Simulation summary

ruthenium cobalt nickel germanide Ru2CoNiGe4 in Cm, no. 8, (010) facet, slab thickness = 3.7 Å | HSE06 | computed band gap 0.00 eV
Nb4B2SnAs in P-6m2, (11-20) surface, 5.0 Å film | r²SCAN | computed band gap 0.00 eV